With DFT-r2SCAN, we obtain for Ir2La3B2N3 (space group I4/mmm, No. 139) an ω_p (E ∥ a) of 3.5 eV and a c-axis plasma frequency of 2.5 eV.
With DFT-r2SCAN, we obtain for intermetallic CaPtIn2 (space group Cmcm, No. 63) an intraband plasma frequency Ω_p of 4.9 eV, a Fermi velocity v_F (rms) of 0.73 ×10⁶ m/s, an electron–phonon coupling-weighted log-average phonon energy ħω_log of 11 meV, an α²F(ω)/ω-weighted RMS phonon energy of 13 meV, an Eliashberg function moment 2∫ω α²F(ω) dω of 54 meV² and a phonon energy at 50% of the integrated e-ph coupling strength λ of 12 meV.
With DFT-r2SCAN, we obtain for NbW5 (space group Cmmm) an intraband plasma frequency Ω_p of 6.9 eV, a Fermi velocity v_F (rms) of 0.89 ×10⁶ m/s, an electron–phonon coupling-weighted log-average phonon energy ħω_log of 20 meV, an α²F(ω)/ω-weighted RMS phonon energy of 22 meV, an Eliashberg function moment 2∫ω α²F(ω) dω of 95 meV² and a phonon energy at 50% of the integrated e-ph coupling strength λ of 20 meV.
Calculations on intermetallic NbMo5 (space group Cmmm, No. 65) with DFT-r2SCAN yield an intraband plasma frequency Ω_p of 7.5 eV, a Fermi velocity v_F (rms) of 0.84 ×10⁶ m/s, a N(E_F) for both spins of 0.49 per eV per atom, an Eliashberg coupling constant λ of 0.31, a λ_tr of 0.31 and a phonon energy at 50% of the integrated transport EPC strength λ_tr of 25 meV.
With DFT-r2SCAN, we obtain for Zr3C (space group R-3m) an intraband plasma frequency Ω_p of 3.5 eV, a Fermi velocity v_F (rms) of 0.33 ×10⁶ m/s, a N(E_F) for both spins of 0.79 per eV per atom, an Eliashberg coupling constant λ of 0.67, a λ_tr of 0.68 and a phonon energy at 50% of the integrated transport EPC strength λ_tr of 12 meV.
Calculations on the scandium titanium nitride Sc4TiN5 (space group I4/mmm, No. 139) with DFT-r2SCAN yield an intraband plasma frequency Ω_p of 3.6 eV, a Fermi velocity v_F (rms) of 0.59 ×10⁶ m/s, a N(E_F) for both spins of 0.15 per eV per atom, an Eliashberg coupling constant λ of 0.40, a λ_tr of 0.55 and a phonon energy at 50% of the integrated transport EPC strength λ_tr of 32 meV.
With PBEsol+SOC, we obtain for Ca2Pt3CuSi4 (space group P-4m2) an intraband plasma frequency Ω_p of 4.5 eV, a Fermi velocity v_F (rms) of 0.59 ×10⁶ m/s, an electron–phonon coupling-weighted log-average phonon energy ħω_log of 12 meV, an α²F(ω)/ω-weighted RMS phonon energy of 20 meV, an Eliashberg function moment 2∫ω α²F(ω) dω of 200 meV² and a phonon energy at 50% of the integrated e-ph coupling strength λ of 10 meV.
With DFT-r2SCAN, we obtain for intermetallic ScSn2 (space group I4_1/amd, No. 141) an intraband plasma frequency Ω_p of 4.3 eV, a Fermi velocity v_F (rms) of 0.56 ×10⁶ m/s, an electron–phonon coupling-weighted log-average phonon energy ħω_log of 13 meV, an α²F(ω)/ω-weighted RMS phonon energy of 16 meV, an Eliashberg function moment 2∫ω α²F(ω) dω of 130 meV² and a phonon energy at 50% of the integrated e-ph coupling strength λ of 13 meV.